{"formula": "C15H10AgN5O4", "sg": "P2_1", "xc": "r2SCAN+rVV10", "elastic constant C11 [GPa]": 20.0, "elastic constant C12 [GPa]": 14.0, "elastic constant C13 [GPa]": 11.0, "elastic constant C22 [GPa]": 28.2, "elastic constant C23 [GPa]": 18.1, "elastic constant C33 [GPa]": 29.0}